When the triply charged cation [Fe(C6H19N4)(OH)(H2O)2]³⁺ in water (distorted octahedral, sextet, ligand bound by 3 amine N, protonated at amine N; ligand, in any protonation state: triethylenetetramine) is calculated with ωB97M-V/SMD//B3LYP-D4 with no outer waters, the intrinsic atomic orbital charge on Fe is 1.85 e, the intrinsic atomic orbital charge on the triethylenetetramine ligand is 1.45 e, the mean intrinsic atomic orbital charge per water ligand is 0.12 e, the intrinsic atomic orbital charge on the hydroxide ligand is -0.55 e, the intrinsic atomic orbital charge on the most positive H is 0.445 e and the spin population on Fe is 4.29.